{"compound": "monoclinic Au2PtSr2", "space_group": "C2/m", "method": "DFT (r2SCAN)", "density of states at the Fermi energy including spin-orbit interaction [per eV per atom]": 0.32}
{"compound": "rhombohedral Am4O10Zr", "space_group": "R-3m", "method": "hybrid DFT (HSE06)", "calculated E_gap [eV]": 0.83}
{"compound": "hexagonal H7Mg3Re", "space_group": "P63/mmc", "method": "r2SCAN shifted to the HSE06 gap", "refractive index perpendicular to the c axis at 589 nm": 2.25, "RI at 589 nm (along c)": 2.20}
{"compound": "Heusler Co2MnSi", "method": "r2SCAN+SOC", "total spin magnetisation (μ₀M_spin) [T]": 1.34, "measured": "saturation magnetisation 1.27 T (full Heusler)"}
{"compound": "hexagonal Ag3BaMg", "space_group": "P63/mmc", "method": "DFT (r2SCAN)", "mean atomic volume [Å³/atom]": 25.8}
{"compound": "cubic CoIrY2", "space_group": "Fm-3m", "method": "DFT (r2SCAN)", "unscreened Drude plasma energy [eV]": 3.55, "lowest plasmon energy [eV]": 11.05, "solar absorptivity of the opaque material [%]": 47, "T_vis of a 10 nm film [%]": 26, "mean ε2 over 800–2500 nm (interband only, no Drude term)": 26}
{"compound": "Ca2Ag2Sn3", "space_group": "Cmcm", "method": "DFT (r2SCAN)", "L*": 76, "a*": -2, "b* value": -2, "C* value in CIELAB color space": 2}
{"compound": "tetragonal FeGe2O8Pa", "space_group": "I-4m2", "method": "hybrid DFT (HSE06)", "calculated Eg (direct) [eV]": 3.67, "calculated Eg (with SOC) [eV]": 3.37}